Calculated properties

Compound, System, Method, Y(central)–O(leaving) bond length [Å], Imaginary frequency magnitude [cm-1], Internuclear distance of the nascent Y–O bond [Å], ∠(incoming group···central atom–leaving group) [degrees]
the first transition state in the aqueous cleavage of the Y-O bond of YF2(H2O)-OY(OH)2(H2O) (a cluster model of Y2O3) by H3PO4, "3 further explicit waters, etchant at 1 mol/L, a path on which the metal first binds the new group; at this point: Y-O forms", B3LYP-D4/C-PCM, 2.220, 86, 3.212, 79